DFT results

Compound & Space group & Case & Functional & Remark & Result & experiment \\
\hline
Ag$_{2}$Cu$_{3}$In & C2, monoclinic & - & SevenNet-0 (machine-learned potential) & doubtful: it relaxed to a cell whose proportions differ from the given one's by over 8% & bulk modulus B$_{0}$ 100 GPa & - \\
L12 GaPt$_{3}$ & - & shear strain of +6.75% between the [110] and [001] directions & rVV10 & - & calculated band gap 0.00 eV & - \\
S$_{4}$Te$_{2}$Ti$_{3}$ & P$\bar{3}$m1, trigonal & - & optB88-vdW & - & average DOS within approximately ±0.2 eV of the Fermi level 0.385 states/eV per atom & - \\
Ta & Pm-3n & - & SevenNet-l3i5 (machine-learned potential) & - & Hill shear modulus 37.87 GPa; Hill Young's modulus E$_{H}$ 106.1 GPa; C$_{11}$ 233.9 GPa; C$_{12}$ 149.4 GPa; C$_{44}$ 35.21 GPa; Poisson's ratio (Hill) 0.400 & Ta (Im-3m): shear modulus 70 GPa, Young's modulus 186 GPa (wire), Poisson's ratio 0.342 (fiber) \\
CoZn & Pmmn, orthorhombic & - & HSE06 hybrid DFT & doubtful: it relaxed to a cell whose proportions differ from the given one's by over 8% & average DOS within approximately ±0.2 eV of the Fermi level 0.326 states/eV per atom; spin polarisation near the Fermi level -35.22 %; largest single-site spin moment (m$_{max}$) 1.814 μ_B & - \\
In3GaTe2Se2 & R3m & +1.2% biaxial strain in the (0001) plane & HSE06+D3 & - & volume 32.3 Å³ per atom & - \\
As2S3 & P-1 & +1% biaxial strain in the (001) plane & HSE06+D3 & - & calculated band gap 2.81 eV & unstrained As2S3 (phase not stated): band gap 2.44 eV \\
GdRbTe$_{2}$ & R$\bar{3}$m, rhombohedral & - & DFT (PBEsol) & - & Hill shear modulus 16.70 GPa; Hill Young's modulus E$_{H}$ 41.86 GPa; C$_{11}$ 51.79 GPa; C$_{12}$ 14.06 GPa; C$_{13}$ 18.67 GPa; C$_{33}$ 48.37 GPa & - \\